A nitrogen substitutional on carbon (next to 6 Ti) in TaNb4Ti2C7 (R-3m, no. 166) (4.76% N doping) was studied in HLE17, where its near-Fermi-level density of states (DOS, window half-width ≈ 0.4 eV) equals 0.368 states/eV per atom.
A boron substitutional on carbon (site 1 of 2) in Hf4C3Sb (P6_3/mmc, no. 194) (substituted fraction x = 1/18) was studied in hybrid DFT (HSE06) (remark: doubtful), where its near-Fermi-level density of states (DOS, window half-width ≈ 0.4 eV) equals 0.286 states/eV per atom.
A neutral interstitial nitrogen atom in La3PdAl3Si2 (P31m, no. 157) (supercell of 27 atoms) was studied in DFT (r2SCAN), where its near-Fermi-level density of states (DOS, window half-width ≈ 0.4 eV) equals 0.418 states/eV per atom.
RhSn2 (I4/mcm) was studied in rev-vdW-DF2, where its near-Fermi-level density of states (DOS, window half-width ≈ 0.4 eV) equals 0.391 states/eV per atom.
La8CuSn2 (P-1, no. 2) was studied in DFT (PBEsol), where its near-Fermi-level density of states (DOS, window half-width ≈ 0.4 eV) equals 1.187 states/eV per atom.
Nb2Cr3Fe (R-3m, no. 166) was studied in TM, where its near-Fermi-level density of states (DOS, window half-width ≈ 0.4 eV) equals 1.062 states/eV per atom, its spin polarization around the Fermi energy equals 16.95 % and its maximum site-projected spin moment equals 1.862 μB.
Within SG4, Zr substituting for Nb in Nb3S4 (P63/m) (1 in 12) is found to have a near-Fermi-level density of states (DOS, window half-width ≈ 0.4 eV) of 0.382 states/eV per atom.
A mercury substitutional on gold in Ca4AuBi3 (P4/mmm, no. 123) (substituted fraction x = 1/4) was studied in DFT (r2SCAN), where its near-Fermi-level density of states (DOS, window half-width ≈ 0.4 eV) equals 0.318 states/eV per atom.
A palladium substitutional on gold in La3Au2Ag3 (P31m, no. 157) (substituted fraction x = 1/6) was studied in DFT (PBEsol), where its near-Fermi-level density of states (DOS, window half-width ≈ 0.4 eV) equals 0.729 states/eV per atom.
Within MS1, neutral palladium on the tantalum site in TaPd5Al (P4/mmm, no. 123) (supercell of 28 atoms) is found to have a near-Fermi-level density of states (DOS, window half-width ≈ 0.4 eV) of 0.331 states/eV per atom.
Within hybrid DFT (HSE06), Ca2Y4Ag3 (Amm2, no. 38) is found to have a near-Fermi-level density of states (DOS, window half-width ≈ 0.4 eV) of 0.664 states/eV per atom.
Within DFT (PBEsol), MnAl (Pm-3m, no. 221) is found to have a near-Fermi-level density of states (DOS, window half-width ≈ 0.4 eV) of 0.984 states/eV per atom, a spin polarization around the Fermi energy of -76.20 % and a maximum site-projected spin moment of 1.853 μB. Measurements on MnAl (τ, P4/mmm) find an ordered moment of 1.94 μB (for Mn).
Within DFT (r2SCAN), an arsenic substitutional on nitrogen in Zr6N (C2/m, no. 12) (substituted fraction x = 1/4) is found to have a near-Fermi-level density of states (DOS, window half-width ≈ 0.4 eV) of 0.860 states/eV per atom.
A neutral Ni vacancy in Fe3Ni (R-3m) (32-atom cell) was studied in DFT (PBEsol), where its near-Fermi-level density of states (DOS, window half-width ≈ 0.4 eV) equals 1.028 states/eV per atom, its spin polarization around the Fermi energy equals -28.32 %, its total spin moment ms of the cell equals 63.93 μB and its maximum site-projected spin moment equals 2.519 μB.
Within DFT (PBEsol), ScPt3Ga3 (R-3) is found to have a near-Fermi-level density of states (DOS, window half-width ≈ 0.4 eV) of 0.285 states/eV per atom, an arithmetic mean of the Voigt and Reuss shear moduli of 64.27 GPa, a VRH Young's modulus of 169.9 GPa, an elastic tensor component C11 of 247.6 GPa, an elastic tensor component C12 of 105.2 GPa and an elastic tensor component C13 of 121.5 GPa.
Within mBEEF, a neutral palladium vacancy (next to 2 Si) in Pd5Si (Cmcm, no. 63) (supercell of 36 atoms) is found to have a near-Fermi-level density of states (DOS, window half-width ≈ 0.4 eV) of 0.658 states/eV per atom.
A vanadium substitutional on tungsten (15-fold site) in W3FeB3 (Cmcm, no. 63) (substituted fraction x = 1/18) was studied in DFT (PBEsol), where its near-Fermi-level density of states (DOS, window half-width ≈ 0.4 eV) equals 0.522 states/eV per atom.
Within r2SCAN+rVV10, Hf3Ir3Co3AlIn2 (Imm2, no. 44) is found to have a near-Fermi-level density of states (DOS, window half-width ≈ 0.4 eV) of 0.296 states/eV per atom, a spin polarization around the Fermi energy of 69.93 % and a maximum site-projected spin moment of 1.346 μB.
Within hybrid DFT (HSE06), Ni substituting for Pd (4-fold site) in Sc2IrPd3Si4 (C222) (1 in 9) is found to have a near-Fermi-level density of states (DOS, window half-width ≈ 0.4 eV) of 0.326 states/eV per atom.
Ru2Rh3CoAl6 (I4/mmm, no. 139) was studied in hybrid DFT (HSE06) (remark: doubtful), where its near-Fermi-level density of states (DOS, window half-width ≈ 0.4 eV) equals 0.192 states/eV per atom.
Within hybrid DFT (HSE06), Zr substituting for Hf (13-fold site) in Hf3Pd4Ge2Si2 (C2/m) (1 in 9) is found to have a near-Fermi-level density of states (DOS, window half-width ≈ 0.4 eV) of 0.230 states/eV per atom.
Within AM05, La2Rh4Ga3Al (P-4m2) is found to have a near-Fermi-level density of states (DOS, window half-width ≈ 0.4 eV) of 0.560 states/eV per atom.
A neutral vanadium vacancy in VCo7 (Fm-3m, no. 225) (supercell of 32 atoms) was studied in DFT (PBEsol) (remark: doubtful), where its near-Fermi-level density of states (DOS, window half-width ≈ 0.4 eV) equals 1.285 states/eV per atom, its spin polarization around the Fermi energy equals -40.73 %, its total spin moment ms of the cell equals 35.46 μB and its maximum site-projected spin moment equals 1.524 μB.
Within hybrid DFT (HSE06), Hf4CoZn (P4/mmm, no. 123) is found to have a near-Fermi-level density of states (DOS, window half-width ≈ 0.4 eV) of 0.485 states/eV per atom, a spin polarization around the Fermi energy of -10.42 % and a maximum site-projected spin moment of 1.721 μB.
Neutral magnesium on the strontium site in SrMgPd5P2 (P4/mmm, no. 123) (supercell of 36 atoms) was studied in hybrid DFT (HSE06), where its near-Fermi-level density of states (DOS, window half-width ≈ 0.4 eV) equals 0.216 states/eV per atom.
Within DFT (PBEsol), Ir substituting for Pt in Y4PtAl3 (Pmm2) (1 in 4) is found to have a near-Fermi-level density of states (DOS, window half-width ≈ 0.4 eV) of 0.855 states/eV per atom.
Cl substituting for Te in Y6FeTe2 (P-62m) (1 in 6) was studied in hybrid DFT (HSE06), where its near-Fermi-level density of states (DOS, window half-width ≈ 0.4 eV) equals 0.684 states/eV per atom, its spin polarization around the Fermi energy equals 12.82 %, its total spin moment ms of the cell equals 6.192 μB and its maximum site-projected spin moment equals 3.016 μB.
Within hybrid DFT (HSE06), neutral tungsten on the titanium site (6-fold site) in Ti2W2C3 (R3m, no. 160) (supercell of 28 atoms) is found to have a near-Fermi-level density of states (DOS, window half-width ≈ 0.4 eV) of 0.273 states/eV per atom.
Within hybrid DFT (HSE06), a neutral ruthenium vacancy (12-fold site) in Ru2Si (C2/m, no. 12) (supercell of 36 atoms) is found to have a near-Fermi-level density of states (DOS, window half-width ≈ 0.4 eV) of 0.420 states/eV per atom.
A hafnium substitutional on tantalum in TaCo5 (Cmmm, no. 65) (substituted fraction x = 1/6) was studied in r2SCAN+rVV10, where its near-Fermi-level density of states (DOS, window half-width ≈ 0.4 eV) equals 0.704 states/eV per atom, its spin polarization around the Fermi energy equals -55.92 %, its total spin moment ms of the cell equals 38.99 μB and its maximum site-projected spin moment equals 1.760 μB.
An antimony substitutional on molybdenum (site 2 of 3) in TiMo3Se2Te6 (P3m1, no. 156) (16.7% Sb doping) was studied in rev-vdW-DF2, where its near-Fermi-level density of states (DOS, window half-width ≈ 0.4 eV) equals 0.371 states/eV per atom.
Within OFR2, Fe4Co6AlGa (C2/m, no. 12) is found to have a near-Fermi-level density of states (DOS, window half-width ≈ 0.4 eV) of 0.417 states/eV per atom, a spin polarization around the Fermi energy of -8.28 % and a maximum site-projected spin moment of 2.844 μB.